amorphous Al3O3N, reaction Al-O + H2O → Al-OH + H-O of one molecule with one Al-O bond, lowest found in a search over such bonds; rev-vdW-DF2 on r²SCAN+rVV10 geometries (remark: barely checked against measurements; a learned potential made the glass; probably about 0.2 eV too low, to judge by coupled cluster on molecules; the search is unsure in glasses with a metal; the molecule may have easier ways to react; a higher saddle may lie on the way); energy of the transition state with respect to the separated reactants (free molecule and glass) 0.28 eV
cubic Al3Lu (space group Pm-3m), aluminum-on-lutetium antisite defect; LAK + defect scattering theory (remark: not checked against measurements); Δρ0/c in the dilute limit 10.4 μΩ cm per at.%
Mo(110), with half a layer of O in threefold hollows (2×1), reacted MeSO3H (split into CH3O3S (on Mo) and H (on O)), coverage 0.89 per nm²; r²SCAN on r²SCAN+rVV10 geometries (remark: other products may be lower); work function with the adsorbate present 4.20 eV
O-deficient site (V_O) with 2 F added, close to the a-SiO2/a-InGaZnO4 interface, 0.7 Å into the amorphous InGaZnO4 from interface 2; DFT (r2SCAN) (remark: one site in one model; not checked against measurements); passivation energy gain relative to 2 free F atoms (positive = bound), for charge 0 both with and without the added atoms 10.77 eV
amorphous InGaZnO_x (In/Ga/Zn molar ratio 2/2/1), O atom (bonded to 2 In and 1 Zn at 1.85 to 2.07 Å), defect-free, quenched sample 6; LAK on r²SCAN geometries (remark: such values missed their lab check; a learned potential made the glass); nuclear quadrupole coupling constant C_Q of ¹⁷O 3.92 MHz
gaseous RhOF2, name: difluorooxorhodium; ωB97M-V//ωB97X-D3(BJ) (remark: not checked against measurements); VIE 11.68 eV; EA (adiabatic) 3.28 eV
InP(100)-(2×2), ending in P dimers with one H each, etch step *PH + HI(g) → I (on 1 P) + *PH-H (HI splitting its H-I bond), 1.39 nm² cell; RPBE//r²SCAN+rVV10 (remark: not checked against measurements); ΔE_ads before reaction (negative if bound) -0.01 eV; E(product) − E(separated reactants) 0.71 eV
α-cristobalite SiO2 (101) with silanol number αOH = 4.9 nm⁻² (single silanols), C atom (in a molecule with no bond to the surface; bonded to 3 H and C) of intact adsorbed EtCOOH, coverage 0.61 per nm²; PBEsol ΔSCF on r²SCAN+rVV10 geometries (remark: not checked against measurements); core-level C 1s binding-energy shift (relative to C bonded to 3 H and C in gaseous EtCOOH) -0.38 eV
gas-phase dissociative ionization e⁻ + ZnMe(CH2Ph) → ZnMe + CH2Ph⁺ + 2 e⁻; ωB97M-V//ωB97X-D3(BJ) (remark: not checked against measurements); 0 K thermochemical threshold energy 9.80 eV
bare Ru(0001) versus α-cristobalite SiO2(101) with 4.9 Si-H per nm², initial uptake of tricarbonyl(trimethylenemethane)ruthenium after the inhibitor (dimethylamino)trimethylsilane (100 Pa; a full layer wherever it stays), precursor at 10 Pa; transition-state theory on optB88-vdW//r²SCAN+rVV10 (no better than guessing on published processes) (remark: r2SCAN+rVV10 missed its lab check on sticking probabilities; first steps on ideal surfaces, not a film's selectivity; this approach missed its lab check on selectivity; uptake on H-terminated cristobalite may be too high; uptake on Ru(0001) is rough); log10 of the uptake rate on Ru(0001) over that on H-terminated cristobalite (150 °C) 4.7; log10 of the uptake rate on Ru(0001) over that on H-terminated cristobalite (250 °C) 3.3; log10 of the uptake rate on Ru(0001) over that on H-terminated cristobalite (350 °C) 2.4
free-standing ZrO2 slab (parent phase: polar orthorhombic Pca21, orientation: (111), cation layers: 5), polar axis c, with 6 H2O taken up on each face per 46 Å² cell; one-shot HSE06 on r²SCAN+rVV10 orbitals and geometries (remark: not checked against measurements); ΔE_bulk of the parent phase relative to the m-phase (P21/c) 62.4 meV per cation
the gas-phase reaction Ge(OEt)4 → Ge(OEt)3 + OEt; a collision-limit estimate on CCSD(T)//PBE0-D3(BJ) (remark: not checked against measurements); log10(k∞,max/s⁻¹) at 200 °C -22.9; log10(k∞,max/s⁻¹) at 300 °C -15.1; log10(k∞,max/s⁻¹) at 400 °C -9.7